Calculated properties

Compound; Case; Theory; Remark; Binding energy (positive if bound) relative to interstitial H 5.3 Å into the SnO (Fermi level at the VBM of SnO) [eV]; Binding energy (positive if bound) relative to interstitial H 5.3 Å into the SnO (Fermi level at mid-gap of SnO) [eV]; Binding energy (positive if bound) relative to interstitial H 5.3 Å into the SnO (Fermi level at the CBM of SnO) [eV]
near-interface V_O–H complex for a-Al2O3 on SnO(001); z = 2.7 Å into SnO, with z = 0 at interface 1; r²SCAN+rVV10; "one site in one model; includes a wider rearrangement of the stack; the passivant doesn't stay bonded at the defect; an unsure charge correction; its depth differs with its charge; not checked against measurements"; 1.58; 1.58; 1.58